amorphous Al2O3 with 7.2 OH per nm², reaction C3H7Cl2OSi* + H2 → C3H8Cl2OSi + H* at a full inhibitor layer of trichloro(propyl)silane (bound by Si(nPr)Cl3 + H* → SiC3H7Cl2* + HCl; 2.7 per nm²), 1.11 nm² cell by HSE06-D3(BJ)//r2SCAN+rVV10 (remark: r2SCAN+rVV10 missed its lab check on layers' densities and losses; one patch of a glass that a learned potential made; the slab has a lower form) => activation barrier relative to the adsorbed state 2.17 eV, transition-state energy referenced to the reactants at infinite separation 2.04 eV, reaction energy from the separated reactants to the adsorbed products 1.99 eV, reaction energy including product desorption, relative to the separated reactants 2.46 eV, by-product desorption energy 0.47 eV